First-principles data

Q: What does rev-vdW-DF2//r2SCAN+rVV10 give for the reaction [C4H7O]H* + RuO4 → [C4H7O]ORuO2(OH)* at a full inhibitor layer of butanal (bound by butanal → C4H8O*; 0.9 per nm²) on amorphous Si3N4 with 4.3 NH2 and 4.3 NH per nm² (1.16 nm² cell) (remark: not checked against measurements; its edge-sharing tetrahedra may be unusually reactive; one patch of a glass that a learned potential made; the slab has a lower form)?
A: The TS energy relative to separated reactants is -0.09 eV, the activation barrier relative to the adsorbed state is 0.53 eV and the reaction energy before product desorption, relative to the separated reactants is -1.70 eV.

Task: estimate the rev-vdW-DF2 result for an ordered monolayer of the thiol C12H23F3S (R-SH → RS* + ½ H2, R = 12,12,12-trifluorododecyl) on bare (100)-oriented copper surface (4.51 molecules per square nanometre, with 2 in the computational cell) (remark: without the metal adatoms that real thiolates bind).
Answer: N_gauche in the tails 0 per cell, average number of bonds anchoring the adsorbate to the surface 3 per molecule and mean d(S_mol–Cu_surf) 2.31 Å

Task: estimate the LDA on r2SCAN+rVV10 geometries result for an Sc_Al + O_N complex at the (21-30)-plane 180° domain wall in wurtzite AlN (IDB* with kinks 2.5 u.c. apart, migration step = shift of the existing kinks, q = +1, r_1 = (0.333, 0.667, 0), r_2 = (0.667, 0.333, 0) (fractional, nonpolar parent cell), A_wall = 82 Å² per defect) (remark: not checked against measurements).
Answer: intrinsic domain-wall motion barrier (no defect) for the same wall area 0.976 eV

Task: estimate the B2GP-PLYP-D3(BJ)//ωB97X-D3(BJ) result for dissociative ionization of gaseous Os(OH)4 by electron impact to give Os(OH)3 + OH⁺ + 2 e⁻ (remark: not checked against measurements; a ground state's spin is unsure).
Answer: thermochemical threshold E_th(0 K) 16.05 eV